Q: What does r2SCAN meta-GGA give for Co5In2Ni (space group R3m) (-1% biaxial strain in the (10-10) plane)?
A: The magnetic moment per atom is 1.22 μ_B/atom.

Q: What does DFT-LDA give for Ba4TiRu3O12 (space group R-3m) (at 7.5 GPa)?
A: The magnetic moment per atom is 0.00 μ_B/atom.

Task: estimate the DFT-LDA result for Ir4Fe (space group C2/m) (at 8 GPa).
Answer: magnetic moment per atom 0.00 μ_B/atom

Q: What does r2SCAN meta-GGA give for Fe8Pt (space group I4/mmm) (spins ferromagnetic)?
A: The magnetic moment per atom is 2.49 μ_B/atom.